Calculated properties

| Crystal | Symmetry | System | Theory | Remark | Result |
|---|---|---|---|---|---|
| Ti3ZrO8 | Pmm2 | - | DFT-PBEsol | doubtful | formation enthalpy -3.1 eV/atom |
| HMnO2 | P21/c | -1.5% uniaxial strain along [100] | DFT (LDA) | - | magnetization M 0.5 Bohr magnetons per atom |
| CuPt-ordered In2PAs | R3m | - | DFT (LDA) | - | volume per atom 26 A^3/atom |
| soda niter (sodium nitrate) | - | (0001) in-plane biaxial strain of -3% | DFT-PBE | - | (0001) out-of-plane strain 3.401 % |
| CoAg | P63/mmc, hexagonal | - | PET-OMat-S (machine-learned potential) | - | elastic stiffness constant C44 33.44 GPa; Poisson's ratio (Hill) 0.346; longitudinal wave velocity of the polycrystalline aggregate 4.407 km s⁻¹; S-wave velocity of the polycrystalline material 2.137 km s⁻¹; elastic Debye temperature θD 292.9 K |
| MgO (magnesia) | - | two-dimensional crystal | DFT (r2SCAN) | - | mean nearest-neighbor separation 1.985 Å; separation of the outermost nuclei along the surface normal 0.000 Å; a-axis lattice constant 2.808 Å; avg. NN distance at the Mg site (4 neighbors) 1.985 Å |
| NbWS4 | Cm | on the lattice of NbWSe4 | RPBE | - | calculated band gap 0.0 eV |
| HfSSe | - | two-dimensional crystal, both in-plane lattice constants changed by +1.5% | rSCAN | - | hole effective mass (harmonic mean over directions) 0.234 m0; E_strain 4.948 meV per atom; average in-plane stress (tensile positive) 1.373 N/m |